Within PBEsol, Pb(Ga) in rhombohedral InGaO₃ (R3̄) (with 12.5% lead) is found to have a cell parameter a of 5.314 Å, a unit-cell edge length c of 14.19 Å, an average of the 6 shortest interatomic distances from the doping site of 2.243 Å and a relative change in mean atomic volume of 3.306 %.
Within PBEsol, monoclinic InGa₂Al₂As₅ (Cm) is found to have a cell parameter a of 7.045 Å, a lattice constant b of 4.069 Å and a unit-cell edge length c of 16.80 Å.
Within PBE, Ge substituting for As in GaAlNAs (P3m1) (1 in 9) is found to have a cell parameter a of 3.599 Å, a unit-cell edge length c of 6.083 Å, an average of the 4 shortest interatomic distances from the doping site of 2.417 Å and a relative change in mean atomic volume of -0.324 %.
monoclinic ScAlO₃ (C2/m) was studied in PBEsol, where its cell parameter a equals 12.59 Å, its lattice constant b equals 3.116 Å, its unit-cell edge length c equals 5.840 Å, its density equals 3.551 g/cc, its mean nearest-neighbour (NN) spacing equals 1.829 Å and its angle between the a and c axes of the conventional cell equals 101.8 deg. When ScAlO3 (perovskite, Pnma) is measured, the density is 4.28 g/cm³.
Within PBEsol, monoclinic Pt₂Pb₇Sn (Cm) is found to have a cell parameter a of 9.408 Å, a lattice constant b of 9.391 Å, a unit-cell edge length c of 5.977 Å and an angle between the a and c axes of the conventional cell of 90.95 deg.
P(N) in trigonal Ti₃CN₂ (P3̄m1) (with 25% phosphorus) was studied in PBE, where its cell parameter a equals 3.080 Å, its unit-cell edge length c equals 7.806 Å, its average of the 6 shortest interatomic distances from the doping site equals 2.522 Å and its relative change in mean atomic volume equals 9.213 %.
Within PBEsol, Bi(Ge) in tetragonal FeNi₂Ge (P4/mmm) (with 12.5% bismuth) (remark: not the ground state) is found to have a cell parameter a of 3.569 Å, a unit-cell edge length c of 3.605 Å, an average of the 12 shortest interatomic distances from the doping site of 2.628 Å and a relative change in mean atomic volume of 2.752 %.
Within PBE, NiCuAl (P3m1) is found to have a cell parameter a of 2.685 Å, a unit-cell edge length c of 6.039 Å, a density of 6.570 g/cc, a mean nearest-neighbour (NN) spacing of 2.491 Å and a min. internuclear distance of 2.457 Å.
Mg(In) (site 2 of 3) in triclinic InAlAs₂ (P1) (1 of 6 replaced) was studied in r2SCAN, where its cell parameter a equals 4.080 Å, its lattice constant b equals 6.836 Å, its unit-cell edge length c equals 11.08 Å, its average of the 4 shortest interatomic distances from the doping site equals 2.565 Å and its relative change in mean atomic volume equals -0.659 %.
Within PBEsol, CsCl-type PdMn is found to have a cell parameter a of 3.069 Å, a density of 9.267 g/cc, a mean nearest-neighbour (NN) spacing of 2.658 Å and an average distance d_avg from Pd to the 8 nearest atoms of 2.658 Å. Measurements on it find a = 3.16 Å (β, CsCl type, approximate).
Within PBE, Ge(C) in monoclinic CrHfCN (Cm) (1 of 8 replaced) is found to have a cell parameter a of 5.524 Å, a lattice constant b of 3.188 Å, a unit-cell edge length c of 5.358 Å, an average of the 6 shortest interatomic distances from the doping site of 2.492 Å and a relative change in mean atomic volume of 3.368 %.
Al(Ni) in orthorhombic HfNiSi₂ (Pmn2₁) (with 25% aluminum) was studied in PBEsol, where its cell parameter a equals 3.815 Å, its lattice constant b equals 5.725 Å, its unit-cell edge length c equals 5.372 Å, its average of the 7 shortest interatomic distances from the doping site equals 2.602 Å and its relative change in mean atomic volume equals 5.513 %.